First-principles data

compound	symmetry	system	theory	remark	result
HgCu5	Amm2, orthorhombic	-	DFT (PBEsol)	-	cell volume per atom 12.9 Å³/atom
HfTa2TiO8	P2/m, monoclinic	external pressure of 7.5 GPa	DFT (PBEsol)	-	net spin moment 0.11 μB per atom
Ge4SiC	P3m1, trigonal	external pressure of 5 GPa	GAM	-	average DOS within approximately ±0.2 eV of the Fermi level 0.099 states/eV per atom
Sc2FeIn4Sn2	I4/mmm, tetragonal	-	hybrid DFT (HSE06)	-	E_form -0.09 eV per atom
RuPtAgAl	F-43m, cubic	-	hybrid DFT (HSE06)	doubtful; without LO-TO splitting	highest-frequency Γ mode without LO–TO splitting 218 1/cm
CrRh	Pmma, orthorhombic	sheared by +3.6% between the [010] and [001] axes	DFT (PBEsol)	-	average DOS within approximately ±0.2 eV of the Fermi level 1.003 states/eV per atom; avg. Fermi velocity vF 3.464 10⁵ m/s; energy difference ΔE with respect to the unstrained lattice 6.246 meV atom⁻¹; shear stress 4.397 GPa
FeGaO4	P21/c, monoclinic	keeping the RuGaO4 lattice	PBEsol+DMFT	-	calculated bandgap 0.71 eV
InGaAl2Sb4	R3m	-	SevenNet-l3i5 (machine-learned potential)	-	E_form -0.14 eV per atom
MnS6F2	C2/m, monoclinic	-3.6% (010) biaxial strain	DFT (LDA)	-	largest on-site spin moment 4.322 μB
ZnLa2MnO6	R-3, rhombohedral	-	hybrid DFT (HSE06)	-	E_form -2.66 eV per atom
Ca3Ga4Si2	C2/m, monoclinic	uniaxial [100] strain of +1%	DFT (r2SCAN)	-	cell volume per atom 22.1 Å³/atom
HfFe4Co	F-43m, cubic	-	PET-OMat-S (machine-learned potential)	-	frequency of the lowest Γ-point optical mode (negative values denote imaginary frequencies) 124.9 1/cm
InAl4N2P3	R3m, rhombohedral	+2% (0001) biaxial strain	B1WC	-	calculated bandgap 0.77 eV
MoCu2	I4/mmm	-	PBEsol+DMFT	-	largest long-lived d-shell local moment in the paramagnetic state 0.136 μB; largest instantaneous d-shell moment m_inst 1.770 μB; quasiparticle mass enhancement 1.094
Zn7S5SeTe	R3m	-	AM05	-	calculated smallest direct gap 0.392 eV
IrCo2NiGe4	Pm	-	DFT (PBEsol)	-	cell volume per atom 13.6 Å³/atom